Computed values

Se substituting for S in free-standing monolayer 2H-MoS2 | HSE06 hybrid DFT (remark: a lower bound, as the guest's own compounds aren't counted; not checked against measurements) | formation energy of the neutral defect (Mo-rich, Se from solid Se) -1.15 eV | formation energy of the neutral defect (S-rich, Se from solid Se) 0.31 eV
Zr_W with an adjacent S vacancy in freestanding single-layer 2H-WS2 | rev-vdW-DF2 (remark: not checked against measurements) | formation energy when neutral (from hcp Zr, bcc W and α-S) 2.37 eV
P on Se's site in free-standing monolayer 2H-WSe2 | r²SCAN+rVV10 (remark: a lower bound, as the guest's own compounds aren't counted; not checked against measurements) | zero-charge formation energy under tungsten-rich conditions, with phosphorus from black phosphorus 0.69 eV | zero-charge formation energy under selenium-rich conditions, with phosphorus from black phosphorus 1.50 eV
free-standing 2H-MoTe2 monolayer with an adsorbed W atom | rev-vdW-DF2 (remark: the same atoms are lower as another defect; not checked against measurements) | ΔH_f(q = 0) vs bcc W 6.97 eV